Calculated properties

ScRuRhAl [F-43m] by r²SCAN -> imaginary part of the dielectric constant due to interband transitions at 3 eV 11, imaginary part of the dielectric constant due to interband transitions at 5 eV 15
Ca₃IrIn₃Sn₂ [P6̄2m] by r²SCAN -> imaginary part of the dielectric constant due to interband transitions at 3 eV 13, imaginary part of the dielectric constant due to interband transitions at 5 eV 5.7
ScTi₄Pt₅ [P4/mmm] by r²SCAN -> imaginary part of the dielectric constant due to interband transitions at 3 eV 13, imaginary part of the dielectric constant due to interband transitions at 5 eV 12
MnAg3Au4 [I4/mmm] by r²SCAN -> imaginary part of the dielectric constant due to interband transitions at 0.5 eV 27, imaginary part of the dielectric constant due to interband transitions at 0.75 eV 22, imaginary part of the dielectric constant due to interband transitions at 1 eV 30, imaginary part of the dielectric constant due to interband transitions at 1.25 eV 20, imaginary part of the dielectric constant due to interband transitions at 1.5 eV 11, imaginary part of the dielectric constant due to interband transitions at 2 eV 6.9
Mg₆Ag₅Ga [Cmmm] by r²SCAN -> imaginary part of the dielectric constant due to interband transitions at 0.5 eV 105, imaginary part of the dielectric constant due to interband transitions at 0.75 eV 51, imaginary part of the dielectric constant due to interband transitions at 1 eV 31, imaginary part of the dielectric constant due to interband transitions at 1.25 eV 28, imaginary part of the dielectric constant due to interband transitions at 1.5 eV 32, imaginary part of the dielectric constant due to interband transitions at 2 eV 17
Sr₂Mg₃Cu₂ [C2/m] by r²SCAN -> imaginary part of the dielectric constant due to interband transitions at 3 eV 5.2, imaginary part of the dielectric constant due to interband transitions at 5 eV 2.2
SrIn₆Sn [Cmmm] by r²SCAN -> imaginary part of the dielectric constant due to interband transitions at 0.5 eV 181, imaginary part of the dielectric constant due to interband transitions at 0.75 eV 102, imaginary part of the dielectric constant due to interband transitions at 1 eV 74, imaginary part of the dielectric constant due to interband transitions at 1.25 eV 54, imaginary part of the dielectric constant due to interband transitions at 1.5 eV 32, imaginary part of the dielectric constant due to interband transitions at 2 eV 17
La₄Ni₃Sb₈ [P4̄m2] by r²SCAN+rVV10 -> imaginary part of the dielectric constant due to interband transitions at 0.5 eV 74, imaginary part of the dielectric constant due to interband transitions at 0.75 eV 42, imaginary part of the dielectric constant due to interband transitions at 1 eV 26, imaginary part of the dielectric constant due to interband transitions at 1.25 eV 17, imaginary part of the dielectric constant due to interband transitions at 1.5 eV 12, imaginary part of the dielectric constant due to interband transitions at 2 eV 9.0